monoclinic hafnium dioxide [P21/c], lithium interstitial next to hafnium-site tin, charge 0, spin 1/2, about C1 symmetry, nucleus: O with 2 Hf at 2.03 to 2.13 Å, 1 Sn at 2.14 Å and 1 Li at 2.22 Å, 2.14 Å from the atom with the most spin by r²SCAN on HSE06 geometries (remark: this charge is never the stable one) => net unpaired spin inside the atomic Voronoi polyhedron 0.066 electrons
4H-silicon carbide, carbon-site nitrogen next to silicon-site magnesium, 4H polytype, charge 0, spin 1/2, on the hexagonal site of C and the quasi-cubic site of Si, about C1 symmetry, nucleus: C with 4 Si at 1.88 to 1.90 Å, 2.88 Å from the atom with the most spin, the lower in isotropic coupling's size of 2 such by r²SCAN on HSE06 geometries => net unpaired spin inside the atomic Voronoi polyhedron 0.059 electrons
silicon-I, fluorine interstitial next to substitutional sulfur, charge 0, spin 1/2, about Cs symmetry, nucleus: Si with 1 S at 2.31 Å and 3 Si at 2.33 to 2.36 Å, with the most spin, mean of 2 alike by DD-PBE0 on HSE06 geometries (remark: probably depends on the cell's size; sensitive to the k-mesh) => net unpaired spin inside the atomic Voronoi polyhedron 0.063 electrons